First-principles data

At the HSE06 level, Cr on Hf's site in monoclinic HfO2 in P21/c (net spin 2 μB at charge +2 and 1 μB at charge +1) (remark: the same atoms are lower as another defect; the host also self-traps holes; such barriers missed their lab check, and real ones can be far lower) shows a classical activation energy for hole capture at charge +1, from the CC diagram of 0.14 eV.